Simulation summary

AgAu2SnTe4 (I-42m, tetragonal) by r2SCAN+rVV10 => shear modulus 11.7 GPa, Young's modulus 32.6 GPa, Poisson ratio 0.40, density 7.45 g/cm³, hydrostatic bulk modulus 54.6 GPa, universal anisotropy index 1.3
TaWNi14 (P4/mmm) by r²SCAN => states at Fermi level with spin-orbit coupling 0.79 per eV per atom, cohesive energy with spin-orbit coupling 5.01 eV/atom
KSmS2 (R-3m, rhombohedral) by r2SCAN+rVV10 => mean Bader charge (K) 0.80 e, mean Bader charge (Sm) 1.95 e, mean Bader charge (S) -1.38 e
YAg3 (Pm-3n, cubic) by r²SCAN => electrons per atom (filled shells, Y 4d) 2.4, band centre from the Fermi level (filled shells, Y 4d) -2.54 eV, electrons per atom (filled shells, Ag 4d) 9.8, band centre from the Fermi level (filled shells, Ag 4d) -5.36 eV
Nb4PTe4 (Pbam, orthorhombic) by r2SCAN+rVV10 => states at the Fermi level per eV per atom of its element (Nb 4d) 0.51, states at the Fermi level per eV per atom of its element (P 3p) 0.015, states at the Fermi level per eV per atom of its element (Te 5s) 0.004, states at the Fermi level per eV per atom of its element (Te 5p) 0.15
ZrAlSb2 (Amm2) by r²SCAN => resistivity times mean free path along worst axis 98.9 ×10⁻¹⁶ Ω m²
Cu3TiSe4 (P-43m) by r²SCAN => mean Bader basin volume (Cu) 15.0 Å³, mean Bader basin volume (Ti) 9.9 Å³, mean Bader basin volume (Se) 30.9 Å³
Zr6Os7Ga16 (Fm-3m, cubic) by r²SCAN => states at the Fermi level per eV per atom of its element (Zr 4d) 0.67, states at the Fermi level per eV per atom of its element (Os 5d) 0.55, states at the Fermi level per eV per atom of its element (Ga 4s) 0.043, states at the Fermi level per eV per atom of its element (Ga 4p) 0.16
Mg3PuN4 (P2/c, monoclinic) by r2SCAN shifted to the HSE06 gap => refractive index at long wavelengths 2.80, electronic permittivity 7.86, refractive index at 589 nm 3.17, birefringence at long wavelengths 0.510, birefringence at 589 nm 0.962, onset of direct absorption at 1 per μm 1.79 eV
Ca3In2Sn4 (C2/m, monoclinic) by r²SCAN => volume 29.2 Å³ per atom
Sm2Fe2O3Se2 (I4/mmm) by r²SCAN => field gradient Vzz (Fe) 7.46 ×10²¹ V/m², field gradient's asymmetry (Fe) 0.46, field gradient Vzz (Se) -2.78 ×10²¹ V/m², field gradient's asymmetry (Se) 0.00
La7Rh4Ir (Cm, monoclinic) by r²SCAN => elastic constant (C44) 7.0 GPa, elastic constant (C55) 18.4 GPa, elastic constant (C66) 24.4 GPa, elastic constant (C15) -0.2 GPa, elastic constant (C25) 0.3 GPa, elastic constant (C35) 4.4 GPa
Cu6ZnGa2 (C2/m) by r²SCAN => volume 12.3 Å³ per atom
Mg8PdAg2 (C2/m, monoclinic) by r²SCAN => permittivity at 633 nm (ε1) -19, permittivity at 633 nm (ε2) 21
LaZrZn4 (P6/mmm, hexagonal) by r²SCAN => colour CIELAB (L*) 77, colour CIELAB (a*) -1, colour CIELAB (b*) 1, colour CIELAB (C*) 2
ordered RhSb0.5As0.5 (Pmn2_1, orthorhombic) by r²SCAN => permittivity at 633 nm (ε1) 7.9, permittivity at 633 nm (ε2) 22